Compound  Symmetry  System  Theory  Remark  Substitution energy E_sub [eV]
Al4PAsSb2  P3m1, #156  indium dopant on an aluminum site (next to 1 As and 3 Sb), substituted fraction x = 1/36  SevenNet-l3i5 (machine-learned potential)  -  0.50
YCuSnS3  Ama2, #40  cadmium dopant on a copper site, substituted fraction x = 1/6  r2SCAN  -  1.35
Sc4Co3Zn  P4/mmm, #123  silver dopant on a zinc site, substituted fraction x = 1/4  PBEsol  doubtful  0.10
rock-salt CaO  -  antimony dopant on a calcium site, substituted fraction x = 1/16  PBEsol  -  6.57
ZrSn4S4Se6  P3m1, #156  phosphorus dopant on a selenium site (site 4 of 6), substituted fraction x = 1/18  TM  doubtful: it includes the strain energy of another functional's geometry  1.91
TiCoCu  P4/nmm, #129  platinum dopant on a copper site, substituted fraction x = 1/8  r2SCAN  doubtful: it includes the strain energy of another functional's geometry  -1.95
La2Rh3Zn  R-3m, #166  indium dopant on a zinc site, substituted fraction x = 1/4  PET-MAD-S 1.6 (machine-learned potential)  -  0.02
ordered Zr0.5Ti0.5Te2  P2/m, #10  gallium dopant on a titanium site, substituted fraction x = 1/4  r2SCAN+rVV10  -  2.54
gray tin (Sn)  -  substitutional carbon impurity, substituted fraction x = 1/32  r2SCAN  -  3.06
SrAg6In4  P3, #143  thallium dopant on an indium site (11-fold site), substituted fraction x = 1/12  r2SCAN  -  0.40
RuO2  Pa-3, #205  gold dopant on a ruthenium site, substituted fraction x = 1/16  AM05  doubtful: it includes the strain energy of another functional's geometry  3.29
La2Zn4Al3Si  C222  Mg substituting for Zn (site 2 of 3), 1 in 12  PBEsol  -  0.65
Hf3Co4Ge4  C2/m, #12  titanium dopant on a hafnium site (6-fold site), substituted fraction x = 1/9  PET-OMat-S (machine-learned potential)  -  0.44
Pt2Te3  R-3m, #166  cadmium dopant on a platinum site (next to 3 Pt and 3 Te), substituted fraction x = 1/16  r2SCAN+D3(BJ)  -  1.13
MgCo2B2  I4/mmm, #139  indium dopant on a magnesium site, substituted fraction x = 1/5  HSE06  doubtful: it includes the strain energy of another functional's geometry  1.00
HfGa2-type TiAl2  -  vanadium dopant on a titanium site, substituted fraction x = 1/8  HSE06  doubtful: it includes the strain energy of another functional's geometry  0.77